Simulation summary

At the r2SCAN+U level, a random alloy of (Fe0.875In0.125)2O3 in R-3c shows an E_form of -1.71 eV atom⁻¹.
According to r2SCAN+rVV10, a random alloy of Ti0.641Zr0.359S2 in P-3m1 has an E_form of -1.60 eV atom⁻¹.